{"formula": "amorphous Ga-Zn oxide (Ga:Zn = 5:1)", "case": "O atom (bonded to 2 Ga and 1 Zn; 3.58 Å from the defect) at interstitial H (charge -1; as a hydroxyl; nearest metals Ga at 2.3 Å, Ga at 2.5 Å, Ga at 2.6 Å, Zn at 2.7 Å and Ga at 2.9 Å)", "xc": "r²SCAN", "remark": "such values missed their lab check; a learned potential made the glass; metals trap two of the electrons; the sign means little, as η is near 1", "quadrupole coupling C_Q of ¹⁷O [MHz]": 4.32, "field-gradient asymmetry η": 0.92}